First-principles data

We ran HSE06 on r2SCAN geometries on the metal atom (of those within 4 Å) whose 1s level changes most at interstitial H (charge +1) in non-crystalline In-Zn oxide of metal composition In:Zn = 1:5 (remark: such values missed their lab check; a learned potential made the glass; most sites include a lasting rearrangement of the glass) and found that its mean absolute ⁶⁷Zn NQCC (C_Q) across 7 sites where that atom is Zn is 21.2 MHz, its min abs(C_Q) of ⁶⁷Zn over 7 sites where the atom is Zn is 12.1 MHz, its maximum magnitude of the ⁶⁷Zn quadrupolar coupling constant C_Q over 7 sites where that atom is Zn is 50.8 MHz and its variability (1 SD) in the magnitude of the ⁶⁷Zn QCC (C_Q) across 7 Zn-occupied sites is 13.2 MHz.
We ran HSE06 on r2SCAN geometries on a metal with a share of the trapped electrons at interstitial H (charge -1; with two electrons trapped on metals) in InGaZnO4 quenched into the amorphous state at 3 K ps⁻¹ (remark: such values missed their lab check; a learned potential made the glass; some sites may ionize in a larger cell; most sites include a lasting rearrangement of the glass; most sites are probably less stable than at charge +1) and found that its mean absolute ⁶⁷Zn NQCC (C_Q) across 5 sites where that atom is Zn is 25.4 MHz, its min abs(C_Q) of ⁶⁷Zn over 5 sites where the atom is Zn is 8.5 MHz, its maximum magnitude of the ⁶⁷Zn quadrupolar coupling constant C_Q over 5 sites where that atom is Zn is 48.2 MHz, its variability (1 SD) in the magnitude of the ⁶⁷Zn QCC (C_Q) across 5 Zn-occupied sites is 14.5 MHz, its mean abs(C_Q) of ⁷¹Ga for 10 sites with Ga as that atom is 20.9 MHz and its minimum magnitude of C_Q(⁷¹Ga) over 10 such Ga sites is 7.9 MHz.
We ran LAK on r2SCAN geometries on the metal atom (of those within 4 Å) whose 1s level changes most at interstitial H (charge +1) in non-crystalline Ga-Zn oxide of metal composition Ga:Zn = 1:5 (remark: such values missed their lab check; a learned potential made the glass; some sites include a lasting rearrangement of the glass) and found that its mean absolute ⁶⁷Zn NQCC (C_Q) across 6 sites where that atom is Zn is 22.1 MHz, its min abs(C_Q) of ⁶⁷Zn over 6 sites where the atom is Zn is 14.5 MHz, its maximum magnitude of the ⁶⁷Zn quadrupolar coupling constant C_Q over 6 sites where that atom is Zn is 33.3 MHz and its variability (1 SD) in the magnitude of the ⁶⁷Zn QCC (C_Q) across 6 Zn-occupied sites is 6.2 MHz.
We ran LAK on r2SCAN geometries on a metal with a share of the trapped electrons at interstitial H (charge -1; with two electrons trapped on metals) in amorphous indium gallium zinc oxide with an atomic ratio of In:Ga:Zn = 1:3:2 (remark: such values missed their lab check; a learned potential made the glass; some sites include a lasting rearrangement of the glass; most sites are probably less stable than at charge +1) and found that its mean absolute ⁶⁷Zn NQCC (C_Q) across 4 sites where that atom is Zn is 23.9 MHz, its min abs(C_Q) of ⁶⁷Zn over 4 sites where the atom is Zn is 17.7 MHz, its maximum magnitude of the ⁶⁷Zn quadrupolar coupling constant C_Q over 4 sites where that atom is Zn is 35.9 MHz, its variability (1 SD) in the magnitude of the ⁶⁷Zn QCC (C_Q) across 4 Zn-occupied sites is 8.4 MHz, its mean abs(C_Q) of ⁷¹Ga for 15 sites with Ga as that atom is 22.3 MHz and its minimum magnitude of C_Q(⁷¹Ga) over 15 such Ga sites is 12.6 MHz.
We ran HSE06 on r2SCAN geometries on a metal with a share of the trapped electrons at interstitial H (charge -1; with two electrons trapped on metals) in non-crystalline Ga-Zn oxide of metal composition Ga:Zn = 1:2 (remark: such values missed their lab check; a learned potential made the glass; some sites may ionize in a larger cell; some sites include a lasting rearrangement of the glass; most sites are probably less stable than at charge +1) and found that its mean absolute ⁶⁷Zn NQCC (C_Q) across 9 sites where that atom is Zn is 25.6 MHz, its min abs(C_Q) of ⁶⁷Zn over 9 sites where the atom is Zn is 18.1 MHz, its maximum magnitude of the ⁶⁷Zn quadrupolar coupling constant C_Q over 9 sites where that atom is Zn is 41.3 MHz, its variability (1 SD) in the magnitude of the ⁶⁷Zn QCC (C_Q) across 9 Zn-occupied sites is 6.8 MHz, its mean abs(C_Q) of ⁷¹Ga for 5 sites with Ga as that atom is 21.9 MHz and its minimum magnitude of C_Q(⁷¹Ga) over 5 such Ga sites is 18.6 MHz.
When a metal with a share of the trapped electrons at interstitial H (charge -1; with two electrons trapped on metals) in non-crystalline In-Zn oxide of metal composition In:Zn = 1:2 is calculated with LAK on r2SCAN geometries (remark: such values missed their lab check; a learned potential made the glass; most sites may ionize in a larger cell; most sites are probably less stable than at charge +1), the mean absolute ⁶⁷Zn NQCC (C_Q) across 4 sites where that atom is Zn is 18.5 MHz, the min abs(C_Q) of ⁶⁷Zn over 4 sites where the atom is Zn is 15.6 MHz, the maximum magnitude of the ⁶⁷Zn quadrupolar coupling constant C_Q over 4 sites where that atom is Zn is 23.5 MHz and the variability (1 SD) in the magnitude of the ⁶⁷Zn QCC (C_Q) across 4 Zn-occupied sites is 3.6 MHz.
When the nearest metal to an H on metal at interstitial H (charge -1) in non-crystalline In-Zn oxide of metal composition In:Zn = 1:3 is calculated with HSE06 on r2SCAN geometries (remark: such values missed their lab check; a learned potential made the glass; some sites include a lasting rearrangement of the glass; most sites probably have a lower form), the mean absolute ⁶⁷Zn NQCC (C_Q) across 15 sites where that atom is Zn is 16.1 MHz, the min abs(C_Q) of ⁶⁷Zn over 15 sites where the atom is Zn is 7.7 MHz, the maximum magnitude of the ⁶⁷Zn quadrupolar coupling constant C_Q over 15 sites where that atom is Zn is 23.8 MHz, the variability (1 SD) in the magnitude of the ⁶⁷Zn QCC (C_Q) across 15 Zn-occupied sites is 4.1 MHz, the size of the quadrupole coupling C_Q of ⁶⁷Zn (mean over the 10 sites where it's bonded to 3 O and 1 H) is 15.5 MHz and the size of the quadrupole coupling C_Q of ⁶⁷Zn (mean over the 4 sites where it's bonded to 4 O and 1 H) is 18.0 MHz.
We ran r²SCAN on the metal atom (of those within 4 Å) whose 1s level changes most at interstitial H (charge +1) in amorphous In-Ga-Zn oxide (In:Ga:Zn = 1:1:4) (remark: such values missed their lab check; a learned potential made the glass; some sites include a lasting rearrangement of the glass) and found that its mean absolute ⁶⁷Zn NQCC (C_Q) across 8 sites where that atom is Zn is 24.1 MHz, its min abs(C_Q) of ⁶⁷Zn over 8 sites where the atom is Zn is 7.1 MHz, its maximum magnitude of the ⁶⁷Zn quadrupolar coupling constant C_Q over 8 sites where that atom is Zn is 56.7 MHz and its variability (1 SD) in the magnitude of the ⁶⁷Zn QCC (C_Q) across 8 Zn-occupied sites is 15.1 MHz.
When the nearest metal to an H on metal at an O vacancy holding two H (charge +2) in amorphous indium gallium zinc oxide with an atomic ratio of In:Ga:Zn = 1:1:2 is calculated with r²SCAN (remark: such values missed their lab check; a learned potential made the glass; some sites include a lasting rearrangement of the glass), the mean absolute ⁶⁷Zn NQCC (C_Q) across 4 sites where that atom is Zn is 27.5 MHz, the min abs(C_Q) of ⁶⁷Zn over 4 sites where the atom is Zn is 19.5 MHz, the maximum magnitude of the ⁶⁷Zn quadrupolar coupling constant C_Q over 4 sites where that atom is Zn is 38.2 MHz and the variability (1 SD) in the magnitude of the ⁶⁷Zn QCC (C_Q) across 4 Zn-occupied sites is 7.9 MHz.
When a metal with a share of the trapped electrons at interstitial H (charge -1; with two electrons trapped on metals) in amorphous In-Ga-Zn oxide (In:Ga:Zn = 5:1:3) is calculated with LAK on r2SCAN geometries (remark: such values missed their lab check; a learned potential made the glass; most sites may ionize in a larger cell; most sites include a lasting rearrangement of the glass; most sites are probably less stable than at charge +1), the mean absolute ⁶⁷Zn NQCC (C_Q) across 5 sites where that atom is Zn is 21.3 MHz, the min abs(C_Q) of ⁶⁷Zn over 5 sites where the atom is Zn is 18.4 MHz, the maximum magnitude of the ⁶⁷Zn quadrupolar coupling constant C_Q over 5 sites where that atom is Zn is 23.4 MHz and the variability (1 SD) in the magnitude of the ⁶⁷Zn QCC (C_Q) across 5 Zn-occupied sites is 2.5 MHz.
We ran LAK on r2SCAN geometries on a metal with a share of the trapped electrons at interstitial H (charge -1; with two electrons trapped on metals) in non-crystalline Ga-Zn oxide of metal composition Ga:Zn = 1:1 (remark: such values missed their lab check; a learned potential made the glass; some sites may ionize in a larger cell; most sites include a lasting rearrangement of the glass; most sites are probably less stable than at charge +1) and found that its mean absolute ⁶⁷Zn NQCC (C_Q) across 10 sites where that atom is Zn is 22.1 MHz, its min abs(C_Q) of ⁶⁷Zn over 10 sites where the atom is Zn is 13.1 MHz, its maximum magnitude of the ⁶⁷Zn quadrupolar coupling constant C_Q over 10 sites where that atom is Zn is 40.8 MHz, its variability (1 SD) in the magnitude of the ⁶⁷Zn QCC (C_Q) across 10 Zn-occupied sites is 8.8 MHz, its mean abs(C_Q) of ⁷¹Ga for 6 sites with Ga as that atom is 26.7 MHz and its minimum magnitude of C_Q(⁷¹Ga) over 6 such Ga sites is 20.7 MHz.
When a metal with a share of the trapped electrons at interstitial H (charge -1; with two electrons trapped on metals) in amorphous indium gallium zinc oxide with an atomic ratio of In:Ga:Zn = 1:2:1 is calculated with r²SCAN (remark: such values missed their lab check; a learned potential made the glass; some sites may ionize in a larger cell; some sites include a lasting rearrangement of the glass; most sites are probably less stable than at charge +1), the mean absolute ⁶⁷Zn NQCC (C_Q) across 4 sites where that atom is Zn is 22.7 MHz, the min abs(C_Q) of ⁶⁷Zn over 4 sites where the atom is Zn is 14.7 MHz, the maximum magnitude of the ⁶⁷Zn quadrupolar coupling constant C_Q over 4 sites where that atom is Zn is 27.5 MHz and the variability (1 SD) in the magnitude of the ⁶⁷Zn QCC (C_Q) across 4 Zn-occupied sites is 5.6 MHz.